Simulation summary

r²SCAN gives a neutral Mg vacancy in MgZn2Te3 [Cmc21] (24-atom cell) (remark: doubtful: the moment doesn't fit the electron count, so bands are partly filled on this k-mesh) a net spin moment of the cell of 1.318 μB and a largest spin moment on one atom of 0.187 μB.

MACE-MPA-0 (machine-learned potential) predicts that TaTi5Fe2 [P-4m2] has a formation energy of -0.09 eV/atom.

optB88-vdW gives γ-Ti3O5 (remark: doubtful: the average over energy may be far from the value at the Fermi level itself, and can even change the other way) a density of states within about 0.4 eV of the Fermi level of 0.715 states/eV per atom.

r²SCAN+SOC predicts that Fr2TaCl6 [Fm-3m] has a density of states within about 0.4 eV of the Fermi level of 0.692 states/eV per atom.

r²SCAN gives a substitutional magnesium impurity at the zirconium site (Mg(Zr)) in AlB2-type ZrB2 (substituted fraction x = 1/8) a substitution energy of 3.10 eV.

GGA-PBEsol gives HfNbTi3C5 [I4mm] a volume of 10.6 Å³/atom.

r²SCAN predicts that Sc4AsS3 (100) [I4/mmm] (5.2 Å thick) has a mean distance to the nearest neighbour of 2.597 Å, a distance between the film's outermost nuclei of 3.376 Å and a shortest distance between two atoms of 2.566 Å.

GGA-PBEsol gives GdAu2In (110) [Fm-3m] (7.3 Å thick) a calculated band gap of 0.00 eV.

GGA-PBEsol gives IrAgGe2 [Pmn21] a volume of 16.5 Å³/atom.

r²SCAN gives VMoGe4 [Cmme] an elastic Debye temperature of 533.1 K.

GGA-PBEsol gives a neutral native selenium interstitial (Se(i)) in CdHg5Se2Te4 [Cm] (pure-element reservoirs, 36-atom supercell) a formation energy of 1.16 eV.

PET-OMat-S (machine-learned potential) gives Fe2Cu4AlIn7 [C2] a bulk modulus of 70 GPa.